PET-OMAD-S (machine-learned potential) run on Ga2AlIr2La2 (Cm, no. 8) finished: Hill-averaged shear modulus G_H = 33.16 GPa, Young's modulus (Voigt–Reuss–Hill average) = 89.75 GPa, highest Γ-point phonon frequency of the simulation cell = 301.4 cm⁻¹, enthalpy of mixing ΔH_mix from the C2/m end members La2Ir2Al3 and La2Ir2Ga3 = 1.015 meV/atom, ν_H = 0.353, v_L (polycrystal) = 3.875 km s⁻¹
SevenNet-l3i5 (machine-learned potential) run on Cd2Si2SbAs3 (C2) finished: Hill-averaged shear modulus G_H = 17.41 GPa, Young's modulus (Voigt–Reuss–Hill average) = 46.92 GPa, highest Γ-point phonon frequency of the simulation cell = 322.4 cm⁻¹, enthalpy of mixing ΔH_mix from the I-42d end members CdSiAs2 and CdSiSb2 = 16.77 meV/atom, ν_H = 0.347, v_L (polycrystal) = 3.879 km s⁻¹
PBEsol run on In5P4Sb (I-4m2, no. 119) finished: Hill-averaged shear modulus G_H = 28.41 GPa, Young's modulus (Voigt–Reuss–Hill average) = 73.64 GPa, C11 = 104.3 GPa, C12 = 29.76 GPa, C13 = 47.47 GPa
PET-OMat-S (machine-learned potential) run on GaInB4As6 (Cm, no. 8) finished: Hill-averaged shear modulus G_H = 60.54 GPa, Young's modulus (Voigt–Reuss–Hill average) = 148.9 GPa, highest Γ-point phonon frequency of the simulation cell = 603.8 cm⁻¹, enthalpy of mixing ΔH_mix from the Imm2 end members GaB2As3 and InB2As3 = 10.35 meV/atom, ν_H = 0.230, Vickers hardness H_V from an empirical formula = 9.141 GPa
PET-OMat-S (machine-learned potential) run on Co3TaTi2 (Imma, no. 74) finished: Hill-averaged shear modulus G_H = 55.48 GPa, Young's modulus (Voigt–Reuss–Hill average) = 150.9 GPa, ν_H = 0.360, v_L (polycrystal) = 5.202 km s⁻¹, aggregate shear-wave velocity V_S = 2.433 km s⁻¹, elastic Debye temperature θ_D = 343.4 K
SevenNet-l3i5 (machine-learned potential) run on Ag5Pd5Mg2 (C2/m, no. 12) finished: Hill-averaged shear modulus G_H = 29.98 GPa, Young's modulus (Voigt–Reuss–Hill average) = 82.11 GPa, highest Γ-point phonon frequency of the simulation cell = 234.0 cm⁻¹, ν_H = 0.370, v_L (polycrystal) = 3.961 km s⁻¹, aggregate shear-wave velocity V_S = 1.802 km s⁻¹
PET-MAD-S 1.6 (machine-learned potential) run on Ta3As (I-4, no. 82) finished: Hill-averaged shear modulus G_H = 77.22 GPa, Young's modulus (Voigt–Reuss–Hill average) = 204.0 GPa, C11 = 284.4 GPa, C12 = 144.7 GPa, C13 = 138.2 GPa, C33 = 299.6 GPa
MACE-MPA-0 (machine-learned potential) run on RhSrAs (P2_13, no. 198) finished: Hill-averaged shear modulus G_H = 10.18 GPa, Young's modulus (Voigt–Reuss–Hill average) = 29.21 GPa, C11 = 78.49 GPa, C12 = 72.34 GPa, C44 = 21.35 GPa, ν_H = 0.435
EAM (force field) run on CoW5Ta6 (Immm, no. 71) finished: Hill-averaged shear modulus G_H = 87.94 GPa, Young's modulus (Voigt–Reuss–Hill average) = 232.4 GPa, highest Γ-point phonon frequency of the simulation cell = 208.2 cm⁻¹, ν_H = 0.321, v_L (polycrystal) = 4.394 km s⁻¹, aggregate shear-wave velocity V_S = 2.255 km s⁻¹
EAM (force field) run on Ni2Pt4Fe3 (C2/m, no. 12) finished: Hill-averaged shear modulus G_H = 36.34 GPa, Young's modulus (Voigt–Reuss–Hill average) = 102.2 GPa, ν_H = 0.407, v_L (polycrystal) = 3.821 km s⁻¹, aggregate shear-wave velocity V_S = 1.516 km s⁻¹, elastic Debye temperature θ_D = 220.8 K
MACE-MPA-0 (machine-learned potential) run on HfSc3O6 (P2_1/m, no. 11) finished: Hill-averaged shear modulus G_H = 74.21 GPa, Young's modulus (Voigt–Reuss–Hill average) = 194.2 GPa, ν_H = 0.308, v_L (polycrystal) = 6.639 km s⁻¹, aggregate shear-wave velocity V_S = 3.493 km s⁻¹, elastic Debye temperature θ_D = 520.1 K
r²SCAN run on AgCs3O (P6_3/mmc, no. 194) finished: Hill-averaged shear modulus G_H = 4.09 GPa, Young's modulus (Voigt–Reuss–Hill average) = 10.42 GPa, C11 = 14.35 GPa, C12 = 4.38 GPa, C13 = 1.80 GPa, C33 = 25.99 GPa
PET-OMAD-S (machine-learned potential) run on Y4GaAu3 (Cm) finished: Hill-averaged shear modulus G_H = 24.92 GPa, Young's modulus (Voigt–Reuss–Hill average) = 67.58 GPa, highest Γ-point phonon frequency of the simulation cell = 185.6 cm⁻¹, ν_H = 0.356, v_L (polycrystal) = 3.486 km s⁻¹, aggregate shear-wave velocity V_S = 1.648 km s⁻¹
MACE-MPA-0 (machine-learned potential) run on NiBiO4 (I41md) finished: Hill-averaged shear modulus G_H = 48.18 GPa, Young's modulus (Voigt–Reuss–Hill average) = 125.0 GPa, C11 = 191.7 GPa, C12 = 14.29 GPa, C13 = 78.89 GPa, C33 = 221.8 GPa
PBEsol run on Zn2SiF8 (C2/m, no. 12) finished: Hill-averaged shear modulus G_H = 29.45 GPa, Young's modulus (Voigt–Reuss–Hill average) = 78.29 GPa, ν_H = 0.329, v_L (polycrystal) = 5.188 km s⁻¹, aggregate shear-wave velocity V_S = 2.619 km s⁻¹
PET-OMAD-S (machine-learned potential) run on Sn4GeC3 (Cm) finished: Hill-averaged shear modulus G_H = 29.00 GPa, Young's modulus (Voigt–Reuss–Hill average) = 77.99 GPa, highest Γ-point phonon frequency of the simulation cell = 872.4 cm⁻¹, ν_H = 0.345, v_L (polycrystal) = 4.350 km s⁻¹, aggregate shear-wave velocity V_S = 2.118 km s⁻¹
MACE-MPA-0 (machine-learned potential) run on Li3PS3O (Cm) finished: Hill-averaged shear modulus G_H = 18.64 GPa, Young's modulus (Voigt–Reuss–Hill average) = 47.81 GPa, highest Γ-point phonon frequency of the simulation cell = 902.0 cm⁻¹, ν_H = 0.283, v_L (polycrystal) = 5.621 km s⁻¹, aggregate shear-wave velocity V_S = 3.093 km s⁻¹
HSE12s run on NaRhS2 (P-3m1) finished: Hill-averaged shear modulus G_H = 42.52 GPa, Young's modulus (Voigt–Reuss–Hill average) = 107.9 GPa, C11 = 171.2 GPa, C12 = 57.32 GPa, C13 = 39.65 GPa, C33 = 106.9 GPa
PET-OMat-S (machine-learned potential) run on Zr6AlGa2N3 (C2/m) finished: Hill-averaged shear modulus G_H = 63.78 GPa, Young's modulus (Voigt–Reuss–Hill average) = 163.8 GPa, highest Γ-point phonon frequency of the simulation cell = 503.4 cm⁻¹, enthalpy of mixing ΔH_mix from the R-3m end members Zr2GaN and Zr2AlN = 4.659 meV/atom, ν_H = 0.284, v_L (polycrystal) = 5.749 km s⁻¹
PET-OMat-S (machine-learned potential) run on Ag6Pt7 (R-3m, no. 166) finished: Hill-averaged shear modulus G_H = 32.62 GPa, Young's modulus (Voigt–Reuss–Hill average) = 90.89 GPa, C11 = 211.2 GPa, C12 = 121.4 GPa, C13 = 94.60 GPa, C33 = 230.3 GPa
PET-OMat-S (machine-learned potential) run on PtIrBa6 (R-3, no. 148) finished: Hill-averaged shear modulus G_H = 9.04 GPa, Young's modulus (Voigt–Reuss–Hill average) = 23.21 GPa, C11 = 29.78 GPa, C12 = 11.95 GPa, C13 = 11.38 GPa, C33 = 32.22 GPa
PET-OMAD-S (machine-learned potential) run on AlGa4Sb5 (I-4, no. 82) finished: Hill-averaged shear modulus G_H = 26.96 GPa, Young's modulus (Voigt–Reuss–Hill average) = 68.24 GPa, C11 = 78.53 GPa, C12 = 30.28 GPa, C13 = 36.63 GPa, C33 = 72.48 GPa
PET-OMAD-S (machine-learned potential) run on SnBa3N (P6_3/mmc, no. 194) finished: Hill-averaged shear modulus G_H = 6.35 GPa, Young's modulus (Voigt–Reuss–Hill average) = 17.30 GPa, C11 = 37.43 GPa, C12 = 13.36 GPa, C13 = 6.49 GPa, C33 = 62.12 GPa
MACE-MPA-0+D3(BJ) (machine-learned potential) run on Zn4HgTe5 (Imm2, no. 44) finished: Hill-averaged shear modulus G_H = 18.09 GPa, Young's modulus (Voigt–Reuss–Hill average) = 48.43 GPa, ν_H = 0.338, v_L (polycrystal) = 3.476 km s⁻¹, aggregate shear-wave velocity V_S = 1.719 km s⁻¹, elastic Debye temperature θ_D = 185.2 K